DFT results

DD-r2SCAN + one-dimensional multiphonon theory with HSE06 coupling run on rutile titanium dioxide, mercury substitutional on titanium, μ_tot(q = 0) = 0 μB, μ_tot(q = -1) = 1 μB, q = 0 in a metastable atomic configuration (remark: one charge is never the lowest (negative U); depends on the cell's size; such values missed their lab check badly, and real capture can be far faster) finished: electron trapping cross-section at 300 K, direct multiphonon mechanism, trap charge 0 before capture = 1.3e-20 cm²
HISS + one-dimensional multiphonon theory with HSE06 coupling run on wurtzite AlN (P63mc), Sb on N's site, net spin 0 μB at charge 0 and 1 μB at charge -1 (remark: such values missed their lab check badly, and real capture can be far faster) finished: electron trapping cross-section at 300 K, direct multiphonon mechanism, trap charge 0 before capture = 9.4e-16 cm²
DD-r2SCAN + one-dimensional multiphonon theory with HSE06 coupling run on gallium nitride (GaN), complex of an arsenic substitutional on nitrogen and a fluorine substitutional on nitrogen, μ_tot(q = +2) = 0 μB, μ_tot(q = +1) = 1 μB, q = +2 in a metastable atomic configuration (remark: one charge is never the lowest (negative U); one vibration describes it poorly; from an extrapolated curve; near or past the s-wave limit, so it only shows fast capture; such values missed their lab check badly, and real capture can be far faster) finished: electron trapping cross-section at 300 K, direct multiphonon mechanism, trap charge +2 before capture = 2.5e-12 cm²
HSE06 + one-dimensional multiphonon theory run on monoclinic HfO2 (P21/c), Ta on Hf's site next to interstitial H, net spin 1 μB at charge -1 and 2 μB at charge -2, in a metastable form at charge -1 (remark: the pair isn't bound at some charges; such values missed their lab check badly, and real capture can be far faster) finished: electron trapping cross-section at 300 K, direct multiphonon mechanism, trap charge -1 before capture = 7e-17 cm², electron trapping cross-section at 150 K, direct multiphonon mechanism, trap charge -1 before capture = 1.4e-17 cm², electron trapping cross-section at 450 K, direct multiphonon mechanism, trap charge -1 before capture = 1.5e-16 cm², electron capture coefficient Cn at 300 K by direct multiphonon capture, initial charge state -1 = 6.6e-10 cm³/s, activation energy of the electron capture cross-section near 300 K, charge state -1 = 0.05 eV
HSE06 + one-dimensional multiphonon theory run on ordered Hf₀.₅Zr₀.₅O₂ (No. 7), complex of a tantalum substitutional on hafnium and interstitial hydrogen, μ_tot(q = 0) = 0 μB, μ_tot(q = -1) = 1 μB, q = -1 in a metastable atomic configuration (remark: such values missed their lab check badly, and real capture can be far faster) finished: electron trapping cross-section at 300 K, direct multiphonon mechanism, trap charge 0 before capture = 3.9e-15 cm², electron trapping cross-section at 150 K, direct multiphonon mechanism, trap charge 0 before capture = 5.9e-15 cm², electron trapping cross-section at 450 K, direct multiphonon mechanism, trap charge 0 before capture = 2.8e-15 cm², electron capture coefficient Cn at 300 K by direct multiphonon capture, initial charge state 0 = 3.3e-08 cm³/s, activation energy of the electron capture cross-section near 300 K, charge state 0 = -0.02 eV
r2SCAN + one-dimensional multiphonon theory with HSE06 coupling run on beta-Si3N4 (P63/m), vacancy of N next to interstitial H, on the N site with 3 Si neighbours at a mean 1.74 Å, net spin 0 μB at charge 0 and 1 μB at charge -1, in a metastable form at charge 0 (remark: one charge is never the lowest (negative U); from an extrapolated curve; depends on where the coupling is taken; such values missed their lab check badly, and real capture can be far faster) finished: electron trapping cross-section at 300 K, direct multiphonon mechanism, trap charge 0 before capture = 1.8e-15 cm²
r2SCAN + one-dimensional multiphonon theory with HSE06 coupling run on zinc-blende AlAs (F-43m), vacancy of As, net spin 0 μB at charge +3 and 1 μB at charge +2 (remark: one charge is never the lowest (negative U); other routes probably dominate; such values missed their lab check badly, and real capture can be far faster) finished: hole capture cross section by direct multiphonon emission at 300 K for the defect in charge state +2 = 2.8e-23 cm²
DD-r2SCAN + one-dimensional multiphonon theory with HSE06 coupling run on InGaZnO4 (P2/m), Li on Zn's site next to a vacancy of In, with its cations ordered, on the In site with 6 O neighbours at a mean 2.19 Å, net spin 1 μB at charge -1 and 2 μB at charge -2, in a metastable form at charge -1 (remark: may be a broken-symmetry spin state; one charge is never the lowest (negative U); the carrier's state changes on the way, so the curve is extrapolated; the carrier changes its orbital on the way; from an extrapolated curve; such values missed their lab check badly, and real capture can be far faster) finished: electron trapping cross-section at 300 K, direct multiphonon mechanism, trap charge -1 before capture = 1.1e-20 cm²
HSE06 + one-dimensional multiphonon theory run on α-Al2O3 (R-3c), Li on Al's site, net spin 1 μB at charge +1 and 0 μB at charge 0 (remark: from an extrapolated curve; such values missed their lab check badly, and real capture can be far faster) finished: hole capture cross section by direct multiphonon emission at 300 K for the defect in charge state 0 = 1.1e-15 cm², hole capture cross section by direct multiphonon emission at 150 K for the defect in charge state 0 = 1.5e-15 cm², hole capture cross section by direct multiphonon emission at 450 K for the defect in charge state 0 = 9e-16 cm², nonradiative hole capture coefficient at 300 K, direct multiphonon emission, for a centre initially in charge state 0 = 8.5e-09 cm³/s, Ea of the hole-capture cross-section σp(T) around 300 K (initial charge state q = 0) = -0.01 eV
HSE06 + one-dimensional multiphonon theory run on 4H-silicon carbide (No. 186), complex of a chlorine substitutional on carbon and interstitial hydrogen, k-type C site, M = 1 μB (q = +1), M = 0 μB (q = 0), metastable structure at q = 0 (remark: depends on the cell's size; near or past the s-wave limit, so it only shows fast capture; such values missed their lab check badly, and real capture can be far faster) finished: electron trapping cross-section at 300 K, direct multiphonon mechanism, trap charge +1 before capture = 2.4e-13 cm², electron trapping cross-section at 150 K, direct multiphonon mechanism, trap charge +1 before capture = 4.5e-13 cm², electron trapping cross-section at 450 K, direct multiphonon mechanism, trap charge +1 before capture = 1.7e-13 cm², electron capture coefficient Cn at 300 K by direct multiphonon capture, initial charge state +1 = 4.7e-06 cm³/s, activation energy of the electron capture cross-section near 300 K, charge state +1 = -0.02 eV
HISS + one-dimensional multiphonon theory with HSE06 coupling run on tetragonal SrTiO3 (I4/mcm), Tc on Ti's site, net spin 1 μB at charge +2 and 2 μB at charge +1 (remark: depends on the cell's size; may include a distortion of the host itself; from an extrapolated curve; depends on where the coupling is taken; such values missed their lab check badly, and real capture can be far faster) finished: hole capture cross section by direct multiphonon emission at 300 K for the defect in charge state +1 = 1.2e-17 cm²
DD-r2SCAN + one-dimensional multiphonon theory with HSE06 coupling run on molybdenite (molybdenum disulfide) (No. 194), sulfur vacancy, total spin moment of 0 μB in the 0 charge state and 1 μB in the -1 charge state (remark: may be a broken-symmetry spin state; from an extrapolated curve; other routes probably dominate; such values missed their lab check badly, and real capture can be far faster) finished: electron trapping cross-section at 300 K, direct multiphonon mechanism, trap charge 0 before capture = 1.3e-23 cm²